1. Zn2Cu3NiSe8 (Imm2): PBEsol formation energy -0.14 eV atom⁻¹